We ran HSE06 hybrid DFT on the (Y$_\text{Ge}$ + Si$_\text{Ge}$) complex in α-quartz germanium oxide (charge 0, spin 1/2, about C1 symmetry, nucleus: Ge with 4 O at 1.70 to 1.77 Å, 4.04 Å from the atom with the most spin) (remark: a lower, rearranged state exists; the isotropic part lacks core polarization) and found that its ⁷³Ge Fermi contact hyperfine interaction is 1.22 MHz and its ⁷³Ge axial hyperfine parameter b (defined by A∥ = a + 2b) is -0.07 MHz.